Computed values

PBEsol ΔSCF on r²SCAN+rVV10 geometries gives an N atom (in C3H11AlNO3; bonded to 3 C and Al) of the adsorbed product of the step O-AlH2(NMe3)* + O3 → O-AlH(NMe3)(OOOH)* (earlier: AlH3(NMe3) binds at O-H and loses H as H2) on SiO2(101) (α-cristobalite, single SiOH: 4.9 nm⁻²) (coverage 0.61 per nm²) (remark: not checked against measurements; the product may have lower forms) a core-level N 1s binding-energy shift (relative to N bonded to 3 C and Al in gaseous AlH3(NMe3)) of 0.33 eV.
PBEsol ΔSCF on r²SCAN geometries predicts that Mg on Al's site next to Y on Al's site in wurtzite AlN (P63mc) (charge -1, atom: N with 2 Al at 1.81 Å, 1 Mg at 2.03 Å and 1 Y at 2.12 Å, 2.0 Å from the defect) (remark: such values missed their lab check) has a core-level N 1s binding-energy shift (relative to the perfect crystal) of -1.59 eV.
r²SCAN ΔSCF on r²SCAN+rVV10 geometries gives an N atom (bonded to 2 C and Ge; N-C 1.44 to 1.45 Å, N-Ge 1.82 Å; one of 2 alike) of intact adsorbed Ge(NMe2)4 on adsorbate-free Cu(111) (coverage 1.14 per nm²) (remark: not checked against measurements; the hole is probably overscreened in this small cell) a core-level N 1s binding-energy shift (relative to N bonded to 2 C and Ge in gaseous Ge(NMe2)4, after adding the adsorbate-free surface's work function) of 0.63 eV and a final-state (screening) part of the N 1s shift (relative to N bonded to 2 C and Ge in gaseous Ge(NMe2)4, after adding the adsorbate-free surface's work function) of -1.42 eV.